adatom on Fe(110), reaction Fe* + 2 HCl(g) + 2 N2H4(g) → FeCl2(N2H4)2(g) + H2(g) at the added Fe atom (originally bonded to 4 Fe), A = 1.44 nm² per surface cell; RPBE//r2SCAN+rVV10 (remark: not checked against measurements); ΔE_overall per atom removed: -1.79 eV
CaF2(111), reaction Ca* + 2 F* + SiH4(g) → Ca vacancy + CaHF(g) + SiH3F(g) at a top Ca atom (originally bonded to 7 F), 1.52 nm² cell; r2SCAN+rVV10 (remark: this method missed its lab check on which materials etch); ΔE_overall per atom removed: 7.68 eV
HfF4 in amorphous form, reaction Hf* + 4 F* + 3 H(Me2amd)(g) → Hf vacancy + HfF(Me2amd)3(g) + 3 HF(g) (Me2amd = N,N'-dimethylacetamidinate) at a top Hf atom (originally bonded to 6 F), A = 1.39 nm² per surface cell; RPBE//r2SCAN+rVV10 (remark: r2SCAN+rVV10 missed its lab check on which materials etch; one site of one small amorphous model); ΔE_overall per atom removed: 3.10 eV
HfF4(-111) surface, reaction Hf* + 4 F* + 4 Sn(acac)2(g) → Hf vacancy + Hf(acac)4(g) + 4 SnF(acac)(g) at a top Hf atom (originally bonded to 6 F), A = 1.78 nm² per surface cell; RPBE//r2SCAN+rVV10 (remark: r2SCAN+rVV10 missed its lab check on which materials etch); ΔE_overall per atom removed: 0.78 eV